crystal	case	method	remark	log10 of the uptake rate on TaN(100) over that on SiO2 at 150 °C	log10 of the uptake rate on TaN(100) over that on SiO2 at 250 °C	log10 of the uptake rate on TaN(100) over that on SiO2 at 350 °C
bare cubic TaN(100), distorted versus amorphous SiO2 with 4.1 OH per nm²	initial uptake of methoxo(methyl)bis(methylcyclopentadienyl)hafnium with no inhibitor, precursor at 10 Pa	transition-state theory on r2SCAN+rVV10 (no better than guessing on published processes)	this method missed its lab check on sticking probabilities; first steps on ideal surfaces, not a film's selectivity; one patch of a glass that a learned potential made; the reference surface relaxed to a lower form; the slab has a lower form; this approach missed its lab check on selectivity; uptake on TaN(100) may be too high	0.1	0.8	1.5